Calculated properties

Formula, Case, Method, Remark, Result
the reaction SiH2N(CH3)2* → N(CH3)2* + SiH2* on Si-terminated Mo3Si(110), -, RPBE//rev-vdW-DF2, further bonds break past the saddle, activation energy from the adsorbed reactant 0.78 eV
the reaction SiHCl2* → SiHCl* + Cl* on Si-terminated C49-TiSi2(021) (axes a < c < b), -, optB88-vdW//rev-vdW-DF2, the same calculation in rev-vdW-DF2 missed its lab check, activation energy from the adsorbed reactant 0.65 eV
the reaction HCO* → CH* + O* on Al/Ni-terminated NiAl(110), -, r2SCAN+rVV10//rev-vdW-DF2, the same calculation in rev-vdW-DF2 missed its lab check, activation energy from the adsorbed reactant 0.58 eV
reaction Rh(acac)(cod)* → Rh(cyclo[CH2CH2CHCHCH2CHCHCH])(acac)* + H* on Rh(111) precovered with 3.8 NH per nm², "1.57 nm² cell, acac: acetylacetonate, cod: 1,5-cyclooctadiene", optB88-vdW//rev-vdW-DF2, the same calculation in rev-vdW-DF2 missed its lab check on clean surfaces' barriers, "activation energy from the adsorbed reactant 1.06 eV; change in apparent activation energy relative to the clean surface, both measured from the gas phase 0.89 eV"
reaction CH3C(CH2)C(CH3)CH3* → dmbd* + H* on Al-terminated RuAl(100), "dmbd: 2,3-dimethylbutadiene", r2SCAN+rVV10//rev-vdW-DF2, the same calculation in rev-vdW-DF2 missed its lab check, activation energy from the adsorbed reactant 1.20 eV
surface reaction cyclo[CH₂CH₂CHCHCH₂CHCHCH]* → cyclo[CH₂CHCHCHCH₂CHCHCH]* + H* on a θ-CuAl₂(001) surface terminated by Al, -, RPBE//rev-vdW-DF2, -, activation energy from the adsorbed reactant 1.27 eV
"SiHCl₂* -> SiCl₂* + H* on PtSi(011) with Si termination, in the b < a < c setting", -, r2SCAN+rVV10//rev-vdW-DF2, the same calculation in rev-vdW-DF2 missed its lab check, activation energy from the adsorbed reactant 0.63 eV
"Si₃H₈(ads) → SiH₃SiH₂SiH₂(ads) + H(ads) on MoSi₂(112) (tetragonal, Si termination, O precoverage 12.1 nm⁻²)", 1.24 nm² surface supercell, r2SCAN+rVV10//rev-vdW-DF2, the same calculation in rev-vdW-DF2 missed its lab check on clean surfaces' barriers; the surface itself rearranges; the layer has a lower arrangement that the search missed; may include a further rebuilding of the surface; the saddle is mainly another motion than the bond's breaking, activation energy from the adsorbed reactant 0.65 eV; reverse activation energy relative to the separately adsorbed products 1.07 eV